## CuEr₃Ga₃ (No. 12), (201̄)-oriented surface
r2SCAN results
surface energy: 0.99 J/m2

## AlBBaO₄ (No. 5), (110)-oriented surface
r2SCAN results
remark: perhaps lowered by a distortion
surface energy: 0.99 J/m2

## Bi₂₄PtS₄₈Sb₇ (No. 1), (101)-oriented surface
r2SCAN+rVV10 results
remark: may be polar
surface energy: 0.40 J/m2

## BLiNiO₃ (No. 174), (112̄1)-oriented surface
r2SCAN+U results
remark: may be polar
surface energy: 1.10 J/m2

## Ge₃Mn₅ (No. 193), (101̄2)-oriented surface
r2SCAN results
surface energy: 1.15 J/m2

## NiSi₂₄Ta₁₁ (No. 5), (201̄)-oriented surface, no spin
r2SCAN results
surface energy: 2.02 J/m2

## Cu₄LiZr (No. 216), (311)-oriented surface
r2SCAN results
surface energy: 1.61 J/m2

## Sc2V2O7 (C2/m), (001) surface
r2SCAN+U+rVV10 results
remark: perhaps lowered by a distortion
surface energy: 1.15 J/m2

## HfZn (No. 221), (100)-oriented surface
r2SCAN results
surface energy: 2.11 J/m2

## CuTeTl (No. 129), (102)-oriented surface
r2SCAN+rVV10 results
remark: perhaps lowered by a distortion
surface energy: 0.25 J/m2

## In2SiTe6 (C2/c), (10-1) surface, another cut
r2SCAN results
remark: may be polar
surface energy: 0.13 J/m2

## CdSiTe₄Tl₂ (No. 121), (321)-oriented surface
r2SCAN+rVV10 results
surface energy: 0.38 J/m2

## GaLaPd₂ (No. 62), (001)-oriented surface
PBEsol results
surface energy: 1.22 J/m2

## tetragonal BaMoO₄, (112)-oriented surface
r2SCAN results
surface energy: 0.51 J/m2

## Al₂Te₄Zn (No. 121), (001)-oriented surface
r2SCAN+rVV10 results
surface energy: 0.48 J/m2

## Fe₃NiSi (No. 198), (100)-oriented surface
r2SCAN results
surface energy: 2.36 J/m2